Computed values

| Crystal | Space group | Case | Functional | Remark | Result |
|---|---|---|---|---|---|
| Zn on the Al site at the (101)[010] symmetric tilt grain boundary in θ-CuAl2 | - | solute concentration at the boundary of 1 atom/0.92 nm² | RPBE | not checked against measurements; a lower structure of the clean boundary exists | minimum segregation energy over all sites, relative to a substitutional site in bulk CuAl2 (negative if bound) -0.18 eV |
| monoclinic Ga2O3 | - | O self-interstitial, charge 0, at a 3-fold site of O, C1 symmetry, local vibrational mode: the only one, mainly a stretch of O-O | r²SCAN | its lab check passed, but had no case like this | ν_harm(¹⁸O) − ν_harm(¹⁶O) for isotopic substitution of the defect O -29.2 cm⁻¹; isotopic shift in harmonic frequency on substituting ¹⁸O for ¹⁶O at a site 1.45 Å from the defect's O -27.0 cm⁻¹ |
| bare TiN(100) | - | ordered monolayer of the phosphonic acid C8H19O3P (R-PO(OH)2 → RPO3* + H2, R = octyl), 3.74 molecules per nm², 1 per cell | rev-vdW-DF2 | - | number of gauche defects in the tails 0 per cell; mean number of surface anchoring bonds 3 per molecule; average distance from the adsorbate's O to the surface Ti atoms it is bonded to 1.99 Å |
| solute sulfur at the asymmetric (10 -6 -4 1)/(8 -6 -2 -9) interface between two hcp ruthenium grains misoriented by 70° | - | minimum-energy arrangement found, solute density 1.99 atoms nm⁻² | RPBE | not checked against measurements; the solute changed the boundary's structure | mean solute segregation energy relative to the most stable bulk Ru site (negative for binding) -2.96 eV |
| cubic GaP | - | P monovacancy, most favourable atomic arrangement for each defect charge | HSE06 | not checked against measurements | algebraically smallest eigenvalue of Pij, the elastic dipole tensor, in the -1 charge state with EF at the valence-band edge (positive if the crystal expands) -16.5 eV; intermediate principal component of the defect elastic dipole in charge state -1, Fermi energy at the valence-band maximum, positive for a defect that expands the host -16.5 eV; most positive principal value of the elastic dipole tensor for charge state -1, Fermi level pinned at the VBM (positive for an expansive defect) -0.8 eV |
| adsorbed Rh(CH2CHCH2)(CO)2 on Al/Rh-terminated RhAl(110) | - | - | rev-vdW-DF2 | this method missed its lab check on binding energies | Gibbs free energy change on adsorption (harmonic) at 200 °C and 10 Pa -1.49 eV; Gibbs free energy change on adsorption (harmonic) at 300 °C and 10 Pa -1.19 eV; Gibbs free energy change on adsorption (harmonic) at 400 °C and 10 Pa -0.90 eV |
| amorphous indium gallium zinc oxide with an atomic ratio of In:Ga:Zn = 5:1:3 | - | In atom (bonded to 6 O; 3.86 Å from the defect) at interstitial H (charge -1; as H on metal; nearest metals In at 1.8 Å, Zn at 1.9 Å, In at 2.7 Å, Zn at 2.8 Å and Zn at 3.6 Å) | HSE06 on r2SCAN geometries | such values missed their lab check, which had only other elements; a learned potential made the glass; usually not the lowest form at this charge; the sign means little, as η is near 1 | ¹¹⁵In quadrupolar coupling constant C_Q 194 MHz |
| BeIr5Mg2B2 | P4/mbm, no. 127 | geometry optimized at the r²SCAN level | PBEsol | - | specific Sharvin conductance, (001) plane 0.939 ×10¹⁵ S/m²; specific Sharvin conductance, (100) plane 0.420 ×10¹⁵ S/m²; specific Sharvin conductance, (110) plane 0.399 ×10¹⁵ S/m²; specific Sharvin conductance, (101) plane 0.904 ×10¹⁵ S/m²; specific Sharvin conductance, (111) plane 0.876 ×10¹⁵ S/m² |
| two Sc atoms substituting for Al, paired, at the 180° domain wall on (21-30) in wurtzite AlN | - | IDB* wall with one kink per 2.5 unit cells, moving by kink propagation, q = 0, defect sites (0.333, 0.667, 0) and (-0.667, -0.333, 0) in the non-polar parent cell, wall area per defect 82 Å² | r2SCAN on r2SCAN+rVV10 geometries | not checked against measurements | domain-wall binding energy of the defect (positive = bound) 0.044 eV; magnitude of the defect energy difference between the two domains 0.000 eV |
| indium zinc oxide (amorphous, 5 In per 1 Zn) | - | O atom (bonded to 3 In and 1 Zn; 2.80 Å from the defect) at an O vacancy holding one H (charge +1; as H on metal; the missing O was bonded to 1 In and 2 Zn; nearest metals In at 1.8 Å, Zn at 2.1 Å, Zn at 2.7 Å, In at 3.6 Å and In at 3.6 Å) | LAK on r2SCAN geometries | such values missed their lab check; a learned potential made the glass | C_Q(¹⁷O) -1.80 MHz |
| B1 MgO | - | N interstitial defect | r²SCAN | the guest may have taken a host atom's site | Bader charge of the N atom in charge state -3 -2.43 e |
| Si2N2O | Cmc21 | vacancy of O next to a vacancy of O, charge +1, spin 1/2, about Cs symmetry, nucleus: Si with 3 N at 1.69 to 1.70 Å, with the most spin, mean of 2 alike | PBEsol on HSE06 geometries | this charge is never the stable one | local spin population from Voronoi analysis 0.279 electrons |
| Fe adatom on a free-standing 1T-PtS2 monolayer containing a single top-layer S vacancy | - | adsorbed from above | r2SCAN+rVV10 | - | electrons lost by Fe according to Bader charge analysis 0.74 e; Hirshfeld moment on Fe 2.79 Bohr magnetons; net magnetic moment (spin) 2 Bohr magnetons; d_min(Fe–Pt) 2.41 Å |
| Rh3La4 | I-43d, no. 220 | geometry optimized at the r²SCAN level | r2SCAN+SOC | - | specific Sharvin conductance, (001) plane 0.286 ×10¹⁵ S/m²; specific Sharvin conductance, (110) plane 0.287 ×10¹⁵ S/m²; specific Sharvin conductance, (111) plane 0.282 ×10¹⁵ S/m² |
| intermediate species in the vapor-phase ligand exchange of IrCl(CO)3 with AlH(CH3)2 producing IrH(CO)3 and Al(CH3)2Cl | - | singlet, not on the pathway, new bonds present alongside those to be cleaved | PBE0-D3(BJ)//ωB97X-D3(BJ) | not checked against measurements | relative enthalpy at 298 K (vs. separated reactants) -175.2 kJ mol⁻¹ |
| alpha-GaN | - | Mg interstitial defect | DD-RSH-CAM | - | nearest-neighbor Mg-N distance (charge state +2) 2.02 Å |